First-principles data

## LiCu2P2 (No. 139)
DFT (r2SCAN) results
energy below which phonons contribute half of the electrical resistivity at 77 K: 14 meV

## ordered TiGa0.75Al0.25 (No. 47)
DFT (r2SCAN) results
energy below which phonons contribute half of the electrical resistivity at 77 K: 16 meV